Q: What does r2SCAN give for NiCoSb6 (C2/m)?
A: The states at the Fermi level is 0.40 per eV per atom.

Q: What does r2SCAN give for In5Ti2 (P4/mbm)?
A: The states at the Fermi level is 0.37 per eV per atom.

Q: What does r2SCAN give for Au4Ag3 (I4/mmm)?
A: The states at the Fermi level is 0.25 per eV per atom.

Q: What does r2SCAN give for Ga2WTa2 (P4/mbm)?
A: The states at the Fermi level is 0.27 per eV per atom.

Task: estimate the r2SCAN result for Zn2AuBa4 (Cmcm).
Answer: states at the Fermi level 0.89 per eV per atom

Task: estimate the r2SCAN result for Pd4TiZr (Cmcm).
Answer: states at the Fermi level 0.69 per eV per atom

Q: What does r2SCAN give for Ga2Cu5Ir (Pbam)?
A: The states at the Fermi level is 0.31 per eV per atom.

Task: estimate the r2SCAN result for Y2Pt6GaB (R-3m).
Answer: states at the Fermi level 0.19 per eV per atom

Q: What does r2SCAN give for Ru3MgB4 (Cmcm)?
A: The states at the Fermi level is 0.37 per eV per atom.

Task: estimate the r2SCAN result for Au5Pd6Ti (Cmmm).
Answer: states at the Fermi level 0.39 per eV per atom

Q: What does r2SCAN give for Ir2Ni (C2/m)?
A: The states at the Fermi level is 1.23 per eV per atom.

Q: What does r2SCAN give for Bi2RhSc6 (P-62m)?
A: The states at the Fermi level is 0.58 per eV per atom.